Calculated properties

rev-vdW-DF2 predicts that adsorbed CH2C(O)CHC(CH)O on Ru(10-11) has a d(C_ads–Ru_surf), shortest of 2.05 angstrom, a d(O_ads–Ru_surf), shortest of 2.10 angstrom, a longest C-C bond length in the adsorbate of 1.48 angstrom and a longest C-O bond length in the adsorbate of 1.37 angstrom.
rev-vdW-DF2 predicts that cyclo[CH2CHCHCHCHCH]* on Ru/Si-terminated CsCl-type RuSi(110) has a d(C_ads–Ru_surf), shortest of 2.29 angstrom, a d(C_ads–Si_surf), shortest of 1.97 angstrom and a longest C-C bond length in the adsorbate of 1.52 angstrom.